GGA-PBE run on trigonal Sn2GeSe3 (P-3m1, No. 164), [11-20]–[0001] shear strain: +4.5% finished: strain energy per atom = 7.775 meV atom⁻¹, shearing stress (τ) = 2.121 GPa
GGA-PBE run on tetragonal ScSnSe2I (I-4m2, No. 119), +3% axial strain along [001] at fixed cross-section (remark: doubtful) finished: orientationally averaged electronic relative permittivity εr,∞ = 11.03, long-wavelength index of refraction (isotropic average) = 3.322
WC run on trigonal InGa5As3Sb3 (P3m1, No. 156) finished: cell volume per atom = 27.0 Å³ per atom
HSE06@PBE run on monoclinic CdZn3Se2Te2 (Pm, No. 6), +2.4% equibiaxial strain in (001), other strain components zero finished: computed direct gap Eg,dir = 1.308 eV
LDA run on 2H ε-gallium selenide finished: computed direct gap Eg,dir = 0.547 eV [measured: smallest direct gap 2.13 eV (ε, single crystal, 4.2 K, magneto-optical absorption)]
GGA-PBE run on Cs2AgAuI3Cl3 (Amm2), Amm2 order with 33% unlike pairs (remark: doubtful) finished: energy difference ΔE with respect to the Fmm2 ordered configuration = -5.788 meV atom⁻¹
GGA-PBE run on AuAgGa2 (Fm-3m) (remark: without LO-TO splitting) finished: highest-frequency Γ mode without LO–TO splitting = 104 cm^-1
GGA-PBE run on orthorhombic Sc2SiO5 (scandium oxyorthosilicate) (Cmc2_1, No. 36) finished: enthalpy of formation = -3.15 eV per atom
rev-vdW-DF2 run on trigonal TiPtP2F2 (P3m1, No. 156), pressure: 1.5 GPa finished: cell volume per atom = 16.1 Å³ per atom
GGA-PBE run on tetragonal SrSnZr2O6 (P4/mmm, No. 123) finished: lattice parameter a = 4.173 Å, c lattice constant = 8.352 Å, density = 5.535 g/cc, avg. NN distance rNN = 2.257 Å
HSE06@PBE run on tetragonal SrAl2ZrO6 (P4/mmm, No. 123), pressure: 2 GPa finished: computed direct gap Eg,dir = 4.317 eV
GW (G0W0@LDA) run on KI (Pm-3m), +0.8% biaxial strain in the (110) plane finished: computed band gap = 5.19 eV [measured: unstrained KI (rocksalt, Fm-3m): band gap 6.3 eV (80 K, direct, Γ15(3/2)-Γ1 interband threshold, optical absorption)]
GGA-PBE run on tetragonal TaNb2AsO10 (P4mm, No. 99) finished: me* = 0.37 m_e
GGA-PBE run on tetragonal TiNbN2 (P4/mmm, No. 123), in the ZrNbN2 lattice finished: N(E) within ~0.2 eV of EF = 0.549 states/eV per atom
TPSS run on InCrO3 (Pna21), spins alternating (010) planes (remark: doubtful: it includes the strain energy of another functional's geometry) finished: E − E(FM start) = -41.44 meV per Cr atom
PBE+U run on orthorhombic RbLiMnO3 (Cmcm, No. 63) finished: lattice parameter a = 5.620 Å, unit-cell parameter b = 10.22 Å, c lattice constant = 5.485 Å